Simulation summary

Formula, System, Theory, Remark, Quadrupole coupling C_Q of ⁶⁷Zn [MHz]
amorphous oxide of In and Zn in the atomic ratio 1:1, "Zn atom (bonded to 4 O; 3.68 Å from the defect) at an O vacancy holding one H (charge -1; as H on metal; the missing O was bonded to 1 In and 3 Zn; nearest metals Zn at 1.8 Å, Zn at 2.1 Å, In at 2.2 Å, Zn at 2.4 Å and Zn at 3.3 Å)", LAK on r2SCAN geometries, "such values missed their lab check; a learned potential made the glass; it may ionize in a larger cell; metals trap two of the electrons, and in HSE06 such forms are almost never as stable as charge +1", -14.5